Computed values

Formula; Symmetry; Method; Volume per atom [Å³ per atom]
rhombohedral Na3Mg2Cd4P5; R-3m; r2SCAN; 22